Calculated properties

orthorhombic CdZn3Se4 in Amm2, vacant Zn site, on the 2a site, fractional coordinates 0, 0, 0.5 by r²SCAN+rVV10 with HSE06 band edges (remark: further charges may be stable) -> full width at half maximum of the emission band at 300 K for electron capture at charge -1 0.34 eV
monoclinic Ba5SnTe6 in C2/m, H interstitial defect by r²SCAN+rVV10 with HSE06 band edges -> (-1/+1) transition level above the valence band 1.12 eV, (-1/+1) transition level below the conduction band 1.18 eV
orthorhombic Cs2Te2 in Pbam, vacant Cs site by r²SCAN+rVV10 with HSE06 band edges (remark: further charges may be stable) -> (-1/0) acceptor level above the valence band 0.45 eV, (-1/0) acceptor level below the conduction band 1.38 eV
trigonal Tl4V2O7 in P-3m1, (10-10)-oriented surface, top layer 2 Tl, then O, from the bulk band edges by HSE06 hybrid DFT -> IP 5.87 eV